First-principles data

r2SCAN meta-GGA predicts that an In atom (bonded to 6 O; 3.93 Å from the defect) at interstitial H (charge +1; as a hydroxyl; nearest metals Ga at 2.3 Å, Ga at 2.4 Å, In at 2.6 Å, Ga at 3.0 Å and Ga at 3.0 Å) in InGaZnO$_4$ (amorphous, quench rate = 3 K/ps) (remark: such values missed their lab check, which had only other elements; a learned potential made the glass) has a ¹¹⁵In nuclear quadrupole coupling constant (C_Q) of -252 MHz and an asymmetry parameter of the nuclear quadrupole interaction of 0.32.